hydroxylated wurtzite ZnO(0001) with 5.6 bridging OH per nm², etch step *Zn + *OH + HI(g) → *Zn-I + H2O(g) (HI turning OH into H2O), 1.08 nm² surface cell / r2SCAN+rVV10 (remark: the polar slab has an unscreened field) / position of the slab's highest filled level prior to reaction, with the vacuum level set to zero: -4.23 eV / vacuum-aligned LUMO level of the starting slab: -2.70 eV / slab HOMO energy vs. vacuum after reaction, with any gas-phase product removed: -5.25 eV / vacuum-aligned lowest unoccupied level of the product slab, free of gaseous products: -3.65 eV
bare AlN(10-10), ordered monolayer of C6H6O (R-OH → RO* + H*, R = phenyl, H* on a surface anion), 4.32 molecules per nm², 2 per cell / BEEF-vdW on rev-vdW-DF2 geometries (remark: not checked against measurements) / energy of reaction per attached molecule starting from the unfunctionalised substrate and the gas (negative if downhill): -3.14 eV
monoclinic-phase HfO2 (-111), bare prior to replacing O with 2 F (3.1 per square nanometre), recoil ejection of HfF from the surface, outward-normal kick to the whole HfF group incl. shared ligands, 4 Hf-O, 2 Hf-F and 1 F-Hf bonds to the surface, Hf 1.78 Å below the highest atom, 1.31 nm² cell, 0 K / r2SCAN / average Bader charge on the bonded F neighbours prior to recoil: -0.77 e / average Bader charge on the bonded Hf neighbours prior to recoil: 2.66 e / average Bader charge on the bonded O neighbours prior to recoil: -1.29 e
H-decorated O vacancy close to the interface of SiO2 on Si(001), 1.1 Å into the a-SiO2 from interface 1 / HSE06 (remark: one site in one model; shallow levels aren't counted) / q for all E_F within the Si band gap: 1 e
reaction 1/2 ZrSi2(s) + SiH2Cl2(g) → 2 Si(s) + 1/2 ZrCl4(g) + H2(g) / rev-vdW-DF2 (remark: this method missed its lab check, putting depositions too far uphill) / electronic reaction energy ΔE_r: -0.41 eV / reaction free energy at 200 °C with each gas at 1 bar: -0.66 eV / reaction free energy at 300 °C with each gas at 1 bar: -0.70 eV / reaction free energy at 400 °C with each gas at 1 bar: -0.75 eV
transition state of the gas-phase protolysis Pt(CH3)(NH2)(cod) + NH3 → Pt(NH2)2(cod) + CH4, singlet path; cod: 1,5-cyclooctadiene / ωB97X-D3(BJ) / imaginary-mode wavenumber (magnitude): 1669 cm⁻¹ / Hirshfeld fragment charge (first reactant): 0.05 e
unfunctionalized ZrN(100), ordered monolayer of the thiol C8H18S (R-SH → RS* + ½ H2, R = octyl), packing density 3.82 molecules/nm², 2 per supercell / optB88-vdW on rev-vdW-DF2 geometries (remark: this kind of calculation missed its lab check; such changes were mostly too negative; noisy by about 0.05 eV) / work function shift relative to the uncoated surface: 0.99 eV
α-Al2O3, Ir_i, most favourable atomic arrangement for each defect charge / HSE06 (remark: the supercell may bias an open shell's anisotropy; not checked against measurements) / ΔE_f (q = +2, E_F = E_VBM) at a hydrostatic volume change ΔV/V_0 = -1.5%: 466 meV / ΔE_f (q = +2, E_F = E_VBM) at a hydrostatic volume change ΔV/V_0 = +1.5%: -452 meV / change in defect formation energy at -2% biaxial strain in the (001) plane for charge state +2, with the Fermi level at the VBM: 889 meV / change in defect formation energy at +2% biaxial strain in the (001) plane for charge state +2, with the Fermi level at the VBM: -449 meV / strain-induced shift in formation energy for the lowest-energy defect orientation, uniaxial stress along [100], -1% strain, q = +2, E_F = E_VBM: 136 meV / strain-induced shift in formation energy for the lowest-energy defect orientation, uniaxial stress along [100], +1% strain, q = +2, E_F = E_VBM: -107 meV
Ta2Si (I4/mcm), free-standing 0.84 nm diameter [110] nanowire, 30 atoms per repeat, as Ta20Si10, 300 K, current along the wire / PBEsol + non-self-consistent spin-orbit coupling on rescaled r2SCAN geometries (remark: not checked against measurements; partly reconstructed from the ideal cut; run without spin, though it may be magnetic) / ballistic Landauer conductance: 2.14 G₀ / area-specific ballistic conductance G_bal/A: 0.303 ×10¹⁵ S/m² / per-area ballistic conductance ratio (G/A)/(G/A)_bulk: 1.17 / conductivity relative to bulk at the same constant relaxation time: 0.562
[Ni(H2O2)(O2)(H2O)4]+ in water, octahedral, quartet, ligand bound by 1 O and 1 OH, protonated at O and coordinated O; ligand, in any protonation state: peroxide / B3LYP-D4/C-PCM with no outer waters (remark: a ligand is largely a radical, so the oxidation state is only formal) / Ni–O bond distance to the ligand: 2.048 Å / bond length from Ni to the ligand's OH: 2.119 Å / shortest Ni–O_w bond distance: 2.079 Å / maximum Ni–O distance to coordinated water: 2.099 Å
GaAs, (Si_Ga–V_As) defect complex, most favourable atomic arrangement for each defect charge / DD-r2SCAN (remark: the pair may not be bound) / lowest eigenvalue of the elastic dipole tensor in charge state +2, with the Fermi level at the VBM (positive for lattice expansion): 1.6 eV / second-largest principal value of the elastic dipole tensor P_ij at q = +2 with the Fermi level at the valence band edge (positive sign for expansion): 1.6 eV / P_1 in the +2 charge state for E_F = E_v (elastic dipole principal values ordered P_1 ≥ P_2 ≥ P_3, positive for dilatation of the crystal): 2.5 eV
(110) surface of germanium with every outermost atom terminated by a single hydrogen atom, etch step (*Ge)(*GeH)2Ge• + ClF3(g) → (*Ge)(*GeH)2GeF + ClF2(g) (the dangling bond taking F from ClF3), 1.36 nm² surface cell / HSE06-D3(BJ)//r2SCAN+rVV10 with a ωB97M-V cluster correction (remark: r2SCAN+rVV10 missed its lab check on barriers; a structure isn't fully relaxed; no saddle was found; other bonds change too; semilocal DFT tends to lower or remove radicals' barriers) / overall E_a (max. rise from any state to a later one, incl. desorption): 2.46 eV
ZrO2 (P42/nmc, no. 137), Ca_Zr / DD-RSH-CAM / calcium displacement from the lattice site in the 0 charge state: 0.09 Å
low-density amorphous structure of InGaZnO4 at 4.75 grams per cubic centimetre, O atom (bonded to 2 In, 1 Ga and 1 Zn; 3.08 Å from the defect) at an O vacancy holding one H (charge -1; as H on metal; the missing O was bonded to 3 In; nearest metals In at 1.7 Å, In at 1.7 Å, In at 2.2 Å, Zn at 3.1 Å and Zn at 3.3 Å) / r2SCAN (remark: such values missed their lab check; a learned potential made the glass; it may ionize in a larger cell; metals trap two of the electrons, and in HSE06 such forms are almost never as stable as charge +1; the sign means little, as η is near 1) / ¹⁷O quadrupole coupling constant (C_Q): -2.72 MHz / EFG tensor asymmetry: 0.99
the aqueous cleavage of the Si-Ge bond of SiH3-GeH3 (a cluster model of SiGe) by F⁻ with NH4⁺, 3 further explicit waters, etchant at 1 mol/L, its parts already together, associative path / DLPNO-CCSD(T)/CBS//B3LYP-D4 plus ωB97M-V/SMD solvation (remark: this method missed its lab check) / G_rel of the reactant complex (RC) at 25 °C, with the infinitely separated reactants set to zero: 34.6 kJ/mol / Gibbs free energy of the first transition state (Si-F bond formation) relative to the separated reactants at 25 °C: 75.9 kJ/mol / G(first intermediate, adduct) − G(separated reactants) at 25 °C: 53.1 kJ/mol / ΔG(IM2) relative to isolated reactants (bond cleaved, new group on central atom, T = 25 °C): 69.2 kJ/mol / ΔG(INT3) vs. separated reactants (bond broken, new group on the center, 25 °C): 71.3 kJ/mol / ΔG(TS4) vs. separated reactants (H transfer, 25 °C): 84.1 kJ/mol
Si–N bond-breaking reaction of Si(NH2)(OH)2-N(SiH3)2 (a cluster representing silicon nitride) with HF and HCl in water, with 3 extra water molecules treated explicitly, 1 mol L⁻¹ preassembled etchant, via an associative pathway / ωB97M-V/SMD//B3LYP-D4 (remark: this method missed its lab check) / relative electronic energy of the product complex (separated reactants set to zero): -171.2 kJ/mol
RuCl2(CO)3* → RuCl2(CO)2* + CO* on Ru(0001) precovered with 7.9 O atoms/nm², surface cell area 1.02 nm² / rev-vdW-DF2 / TS Ru···C distance (bond cleavage): 3.25 Å / magnitude of the TS imaginary frequency with the slab atoms held fixed: 61 cm⁻¹ / q_ads(TS), net Bader charge: -0.73 e / ZPE correction to the forward barrier: -0.01 eV
a-InGaZnO (In:Ga:Zn = 3:1:1), Ga atom (bonded to 4 O; 3.53 Å from the defect) at an O vacancy (charge +2; the missing O was bonded to 4 In; nearest metals In at 2.2 Å, In at 2.5 Å, In at 2.6 Å, In at 2.7 Å and In at 3.1 Å) / LAK on r2SCAN geometries (remark: such values missed their lab check; a learned potential made the glass; the sign means little, as η is near 1) / ⁷¹Ga C_Q: -15.0 MHz
a-Ga2O3, Ga atom (bonded to 4 O; 2.81 Å from the defect) at interstitial H (charge +1; as a hydroxyl; nearest metals Ga at 2.4 Å, Ga at 2.4 Å, Ga at 2.8 Å, Ga at 3.0 Å and Ga at 3.3 Å) / HSE06 on r2SCAN geometries (remark: such values missed their lab check; a learned potential made the glass; the sign means little, as η is near 1) / ⁷¹Ga C_Q: -7.5 MHz
protonolysis reaction Si(OCH3)4(g) + HCl(g) → SiCl(OCH3)3(g) + CH3OH(g) / ωB97M-V on a saddle from the learned potential OrbMol-v2 (remark: not checked against measurements; DFT didn't confirm this saddle) / singlet TS electronic energy with respect to the isolated reactants: 52.3 kJ/mol
bare 4H-SiC(11-20), etch step Br2(g) → Br (on 1 C and 1 Si) + Br (on 1 Si) (Br2 breaking its Br-Br bond), 1.07 nm² cell / r2SCAN+rVV10 / TS Bader partial charge on the reacting Si atom: 2.77 e / TS Bader partial charge on the reacting C atom: -2.41 e
SiO2(101) (α-cristobalite, 4.9 single silanols/nm²), reaction O-Zr(NMe2)3* + H2 → O-ZrH(NMe2)2* + HNMe2 (co-reactant's ligand exchange; following O-H* + Zr(NMe2)4 → O-Zr(NMe2)3* + HNMe2; the grafted Zr is bonded to one O and one OH of the surface), 1.63 nm² supercell / HSE06-D3(BJ)//r2SCAN+rVV10 (remark: the starting surface has a lower form) / lowest unoccupied energy level of the product slab with respect to vacuum, without any gaseous by-product: -1.04 eV
MgZn7Se8 (F-43m, no. 216), Nb_Zn, alloy with ordered site occupancy, 4b crystallographic site with 4 adjacent selenium atoms, 2.47 Å away on average / r2SCAN with HSE06 band edges / ZPL (e⁻ capture at q = +2): 1.94 eV / lattice relaxation energy for electron capture by the +2 charge state: 0.25 eV / mean phonon energy E_ph for capture of an electron by the +2 charge state: 24 meV / lower-bound Huang-Rhys factor for capture of an electron by the defect with charge +2: 10.7 / classical energy barrier to non-radiative electron capture by the defect in charge state +2: 2.80 eV / emission linewidth at 300 K for electron capture by the +2 charge state: 0.28 eV
InP:Ca (F-43m, N_Ca = 6.1×10²⁰ cm⁻³, 3.12% of In sites), periodic impurity array (q = 0), undoped r2SCAN+rVV10 latt. params., w/o SOC / LAK on r2SCAN geometries (remark: not checked against measurements) / rigid-band E_V − E_F of the undoped host at the same hole density: 0.166 eV / Fermi-level density of states N(E_F) for the same number of holes in rigid host bands: 5.7e+21 per eV per cm³
gallium zinc oxide (amorphous, 1 Ga per 5 Zn), O atom (bonded to 1 Ga and 3 Zn at 1.86 to 2.09 Å), defect-free, melt-quenched sample 4 / r2SCAN with semicore states (remark: such values missed their lab check; a learned potential made the glass) / ¹⁷O quadrupole coupling constant (C_Q): -0.93 MHz
HfN (Fm-3m, no. 225), cleavage fracture on (111) planes, interlayer spacing 1.31 Å at the cut, N termination on one face and Hf on the other / r2SCAN (remark: r2SCAN probably overstates the clean faces' magnetism) / unrelaxed E_sep (opening δ = 1.05 Å): 4.662 J/m² / unrelaxed E_sep (opening δ = 1.4 Å): 6.224 J/m² / unrelaxed E_sep (opening δ = 1.9 Å): 7.697 J/m² / unrelaxed E_sep (opening δ = 2.6 Å): 8.579 J/m² / unrelaxed E_sep (opening δ = 3.6 Å): 8.991 J/m² / unrelaxed cleavage energy at full separation: 9.353 J/m²
aqueous conversion of [MoO2(C7H4O3)(OH)(H2O)]⁻ (distorted octahedral, singlet, ligand bound by 1 carboxyl O and 1 phenolic O) to [MoO3(C7H5O3)]⁻ (tetrahedral, singlet, ligand bound by 1 carboxyl O, protonated at phenolic O), balanced by liquid water; ligand, in any protonation state: salicylate / ωB97M-V/SMD//B3LYP-D4 with no outer waters (remark: not checked against measurements) / change in standard Gibbs free energy at 25 °C: -5.2 kJ/mol
GaN, Bi_Ga, 1×10²⁰ cm⁻³ of defects in the +2 charge state, neglecting phonon-carrier scattering / PBEsol (partly with r2SCAN force constants) + T-matrix and Boltzmann transport (remark: the same calculation in r2SCAN missed its lab check on dopants that give free carriers; the defect's scattering is probably a little low; from a small supercell, whose images affect the defect strongly) / average inverse phonon lifetime due to defects at 1 THz: 0.29 ns⁻¹ / average inverse phonon lifetime due to defects at 1.5 THz: 2.1 ns⁻¹ / average inverse phonon lifetime due to defects at 2 THz: 13 ns⁻¹ / average inverse phonon lifetime due to defects at 3 THz: 210 ns⁻¹ / average inverse phonon lifetime due to defects at 4 THz: 56 ns⁻¹ / average inverse phonon lifetime due to defects at 6 THz: 49 ns⁻¹
Si, (Te_Si–F_i) defect complex, charge 0, spin 1/2, about C3v symmetry, nucleus: Si with 3 Si at 2.34 Å and 1 Te at 2.61 Å, with the most spin, mean of 3 alike / r2SCAN on HSE06 geometries (remark: the cell is far too small for this state; sensitive to the k-mesh) / spin density integrated over the atom's Voronoi cell: 0.065 electrons
aqueous cleavage of the Si-O bond of Si(CH=CH2)(CH3)2-OSiH3 (a cluster model of a silylated oxide or low-k film) by water (helped by H3PO4), 3 additional explicit H₂O, etchant at 1 mol L⁻¹, associative reaction path / B3LYP-D4/C-PCM (remark: this method missed its lab check) / Gibbs free energy rise ΔG (25 °C, between the two barrier-defining points of ωB97M-V): 104.3 kJ/mol
a-InGaZnO (In:Ga:Zn = 10:1:1), O atom (bonded to 3 In at 2.06 to 2.09 Å), defect-free, melt-quenched sample 5 / r2SCAN with semicore states (remark: such values missed their lab check; a learned potential made the glass) / ¹⁷O quadrupole coupling constant (C_Q): 4.82 MHz
V2AlC (P63/mmc), Li migration by the vacancy mechanism, on Al's site, paired with a vacancy of Al / r2SCAN (remark: this method missed its lab check) / activation energy for diffusion with a frozen-in vacancy concentration: 1.01 eV